DFT results

clean Si(001)-2×1, reaction Ga(C2H5)3(g) → Ga(C2H5)2* + C2H5* (dissociative adsorption; the two halves go to facing atoms of two dimer rows) at whichever two nearby dimer atoms give the lowest path (bare Si and bare Si), 2.36 nm² cell by r²SCAN+rVV10 (remark: a state with two lone dangling bonds may have a lower, spin-polarized form) -> ZPE contribution to the overall reaction energy, from the separated reactants to the product 0.03 eV
2×1-reconstructed Si0.5Ge0.5(100) surface, one F per dimer atom, etch step F(g) → F (on the site's own Si), with the surface's Ge-Si (the named bond) parted (the first reaction of F• near the Si-Ge back bond of (*Ge)2SiF2; once the site has reacted with 1 F2), bonded neighbors of one Si in the initial state: F (1.58 Å), F (1.59 Å), Ge (2.37 Å), Ge (2.37 Å), lateral cell area 1.22 nm² by r²SCAN+rVV10 (remark: a structure isn't fully relaxed; its electronic state is in doubt; one random arrangement of the alloy) -> ZPE(product) − ZPE(separated reactants) 0.07 eV